Computed values

compound  system  functional  remark  result
the reaction WOF4* → WOF3* + F* on Si-terminated tetragonal WSi2(112) precovered with 12.1 O per nm²  1.24 nm² cell  r2SCAN+rVV10//rev-vdW-DF2  the same calculation in rev-vdW-DF2 missed its lab check on clean surfaces' barriers; the surface itself rearranges; an adsorbed state may be short-lived; it may split as it lands; the barrier may be too high, as the path starts above the reactants' lowest state; the layer rearranges into a higher form than its reference, and a lower one may exist; may include a further rebuilding of the surface; DFT didn't follow the whole path; an earlier saddle may be higher  activation barrier from the adsorbed reactant 0.31 eV
Si-O bond breaking by H3PO4(aq) in SiO2 modeled as a Si(OSiH3)2(OCH3)-OSiH3 cluster  3 additional explicit water molecules, 1 M etchant, associative mechanism  LC-ωPBE-D3(BJ)/SMD//B3LYP-D4  this method missed its lab check  Gibbs energy of the reactant complex relative to the separated reactants (25 °C) 22.1 kJ/mol; Gibbs energy of the first transition state relative to the separated reactants (Si-O forms, 25 °C) 58.9 kJ/mol; Gibbs energy of the first intermediate relative to the separated reactants (adduct, 25 °C) 50.3 kJ/mol; Gibbs energy of the second transition state relative to the separated reactants (H transfer, 25 °C) 67.3 kJ/mol; Gibbs energy of the second intermediate relative to the separated reactants (adduct, 25 °C) 65.5 kJ/mol; Gibbs energy of the third intermediate relative to the separated reactants (adduct, 25 °C) 69.8 kJ/mol